trigonal Ca2H2(CN2) (space group P-3m1)
functional: r2SCAN shifted to the HSE06 gap
zero-frequency electronic refractive index: 1.83
high-frequency dielectric constant ε∞: 3.36
refractive index at 589 nm: 1.88
birefringence in the long-wavelength limit: 0.356
birefringence at a wavelength of 589 nm: 0.388
Abbe number: 26

orthorhombic RuOClF (space group Imm2)
functional: r2SCAN+rVV10 shifted to the HSE06 gap
zero-frequency electronic refractive index: 3.38
high-frequency dielectric constant ε∞: 11.4
birefringence in the long-wavelength limit: 3.011
absorption threshold for vertical transitions at α = 1 μm⁻¹: 2.27 eV
calculated absorption onset relative to the band gap: 0.04 eV
absorption threshold for vertical transitions at α = 10 μm⁻¹: 2.30 eV

monoclinic V2NbSe4 (space group C2/m)
functional: r2SCAN shifted to the HSE06 gap
zero-frequency electronic refractive index: 4.18
high-frequency dielectric constant ε∞: 17.5
refractive index at 589 nm: 3.33
birefringence in the long-wavelength limit: 0.976
birefringence at a wavelength of 589 nm: 0.688
absorption threshold for vertical transitions at α = 1 μm⁻¹: 0.82 eV

triclinic CaH6S4O16 (space group P-1)
functional: r2SCAN+rVV10 shifted to the HSE06 gap
zero-frequency electronic refractive index: 1.53
high-frequency dielectric constant ε∞: 2.34
refractive index at 589 nm: 1.54
birefringence in the long-wavelength limit: 0.062
birefringence at a wavelength of 589 nm: 0.064
Abbe number: 87

rhombohedral Ca2TeI2 (space group R-3m)
functional: r2SCAN+rVV10 shifted to the HSE06 gap
zero-frequency electronic refractive index: 2.11
high-frequency dielectric constant ε∞: 4.44
refractive index at 589 nm: 2.20
birefringence in the long-wavelength limit: 0.023
birefringence at a wavelength of 589 nm: 0.032
Abbe number: 16

C17H20F2N4O3S (space group P1)
functional: r2SCAN+rVV10 shifted to the HSE06 gap
zero-frequency electronic refractive index: 1.69
high-frequency dielectric constant ε∞: 2.87
refractive index at 589 nm: 1.72
birefringence in the long-wavelength limit: 0.174
birefringence at a wavelength of 589 nm: 0.192
Abbe number: 37

monoclinic Tm2PmLi3Te6 (space group C2/m)
functional: r2SCAN+rVV10 shifted to the HSE06 gap
zero-frequency electronic refractive index: 2.77
high-frequency dielectric constant ε∞: 7.68
refractive index at 589 nm: 3.16
birefringence in the long-wavelength limit: 0.138
birefringence at a wavelength of 589 nm: 0.271
absorption threshold for vertical transitions at α = 1 μm⁻¹: 2.76 eV

cubic RhYbF6 (space group Fm-3m)
functional: r2SCAN shifted to the HSE06 gap
zero-frequency electronic refractive index: 1.55
high-frequency dielectric constant ε∞: 2.39
refractive index at 589 nm: 1.58
Abbe number: 18
absorption threshold for vertical transitions at α = 1 μm⁻¹: 4.01 eV
calculated absorption onset relative to the band gap: 0.09 eV

orthorhombic NpLaN3 (space group Imma)
functional: r2SCAN shifted to the HSE06 gap
zero-frequency electronic refractive index: 3.17
high-frequency dielectric constant ε∞: 10.0
refractive index at 589 nm: 3.71
birefringence in the long-wavelength limit: 0.080
birefringence at a wavelength of 589 nm: 0.098
absorption threshold for vertical transitions at α = 1 μm⁻¹: 2.29 eV

triclinic TaIn2Br8 (space group P-1)
functional: r2SCAN+rVV10 shifted to the HSE06 gap
zero-frequency electronic refractive index: 2.67
high-frequency dielectric constant ε∞: 7.11
birefringence in the long-wavelength limit: 1.328
birefringence at a wavelength of 589 nm: 1.950
absorption threshold for vertical transitions at α = 1 μm⁻¹: 1.20 eV
calculated absorption onset relative to the band gap: 0.04 eV

orthorhombic ordered Cd0.25Zn0.75Se (space group Amm2)
functional: r2SCAN+rVV10 shifted to the HSE06 gap
zero-frequency electronic refractive index: 2.48
high-frequency dielectric constant ε∞: 6.15
refractive index at 589 nm: 2.75
birefringence in the long-wavelength limit: 0.009
birefringence at a wavelength of 589 nm: 0.012
absorption threshold for vertical transitions at α = 1 μm⁻¹: 2.12 eV

MgZr4O9 (space group C2/m)
functional: r2SCAN shifted to the HSE06 gap
zero-frequency electronic refractive index: 2.06
high-frequency dielectric constant ε∞: 4.23
refractive index at 589 nm: 2.10
birefringence in the long-wavelength limit: 0.061
birefringence at a wavelength of 589 nm: 0.066
Abbe number: 40

triclinic C5H7I3N2 (space group P-1)
functional: r2SCAN+rVV10 shifted to the HSE06 gap
zero-frequency electronic refractive index: 2.22
high-frequency dielectric constant ε∞: 4.91
refractive index at 589 nm: 2.66
birefringence in the long-wavelength limit: 0.964
birefringence at a wavelength of 589 nm: 1.802
absorption threshold for vertical transitions at α = 1 μm⁻¹: 2.50 eV

hexagonal Al11MnLaO19 (space group P63mc)
functional: r2SCAN+U shifted to the HSE06 gap
zero-frequency electronic refractive index: 1.74
high-frequency dielectric constant ε∞: 3.03
refractive index at 589 nm: 1.75
birefringence in the long-wavelength limit: 0.007
birefringence at a wavelength of 589 nm: 0.007
Abbe number: 76

trigonal SrCaO2H2Br2 (space group P3m1)
functional: r2SCAN shifted to the HSE06 gap
zero-frequency electronic refractive index: 1.73
high-frequency dielectric constant ε∞: 2.99
refractive index at 589 nm: 1.76
birefringence in the long-wavelength limit: 0.014
birefringence at a wavelength of 589 nm: 0.013
Abbe number: 41

triclinic W2NCl8 (space group P-1)
functional: r2SCAN+U+rVV10 shifted to the HSE06 gap
zero-frequency electronic refractive index: 2.36
high-frequency dielectric constant ε∞: 5.55
refractive index at 589 nm: 2.91
birefringence in the long-wavelength limit: 0.212
birefringence at a wavelength of 589 nm: 1.046
absorption threshold for vertical transitions at α = 1 μm⁻¹: 1.28 eV

monoclinic C15H12FN3O (space group P21)
functional: r2SCAN+rVV10 shifted to the HSE06 gap
zero-frequency electronic refractive index: 1.81
high-frequency dielectric constant ε∞: 3.28
refractive index at 589 nm: 1.87
birefringence in the long-wavelength limit: 0.113
birefringence at a wavelength of 589 nm: 0.132
Abbe number: 18

tetragonal CrCu2Rb2S4 (space group P42/mcm)
functional: r2SCAN shifted to the HSE06 gap
zero-frequency electronic refractive index: 2.43
high-frequency dielectric constant ε∞: 5.90
refractive index at 589 nm: 2.41
birefringence in the long-wavelength limit: 0.307
birefringence at a wavelength of 589 nm: 0.580
absorption threshold for vertical transitions at α = 1 μm⁻¹: 1.70 eV

trigonal ThGaInBr6 (space group P-31c)
functional: r2SCAN+rVV10 shifted to the HSE06 gap
zero-frequency electronic refractive index: 2.00
high-frequency dielectric constant ε∞: 4.02
refractive index at 589 nm: 2.09
birefringence in the long-wavelength limit: 0.063
birefringence at a wavelength of 589 nm: 0.072
Abbe number: 16

rhombohedral VLi4Cl6F (space group R3m)
functional: r2SCAN+U shifted to the HSE06 gap
zero-frequency electronic refractive index: 1.64
high-frequency dielectric constant ε∞: 2.70
refractive index at 589 nm: 1.67
Abbe number: 26
absorption threshold for vertical transitions at α = 1 μm⁻¹: 3.14 eV
calculated absorption onset relative to the band gap: 0.20 eV

Cs2AgZn(SCN)5 (space group Pmn21)
functional: r2SCAN shifted to the HSE06 gap
zero-frequency electronic refractive index: 1.84
high-frequency dielectric constant ε∞: 3.37
refractive index at 589 nm: 1.89
birefringence in the long-wavelength limit: 0.209
birefringence at a wavelength of 589 nm: 0.230
Abbe number: 23

rhombohedral HoLi2CsI6 (space group R-3)
functional: r2SCAN+rVV10 shifted to the HSE06 gap
zero-frequency electronic refractive index: 1.85
high-frequency dielectric constant ε∞: 3.42
refractive index at 589 nm: 1.90
birefringence in the long-wavelength limit: 0.015
birefringence at a wavelength of 589 nm: 0.020
Abbe number: 22

Tl3PmAc2S6 (space group C2/m)
functional: r2SCAN+rVV10 shifted to the HSE06 gap
zero-frequency electronic refractive index: 2.51
high-frequency dielectric constant ε∞: 6.30
refractive index at 589 nm: 2.68
birefringence in the long-wavelength limit: 0.007
birefringence at a wavelength of 589 nm: 0.013
Abbe number: 11

monoclinic C6H8CoO4 (space group P2/c)
functional: r2SCAN+rVV10 shifted to the HSE06 gap
zero-frequency electronic refractive index: 1.59
high-frequency dielectric constant ε∞: 2.51
refractive index at 589 nm: 1.60
birefringence in the long-wavelength limit: 0.082
birefringence at a wavelength of 589 nm: 0.086
Abbe number: 63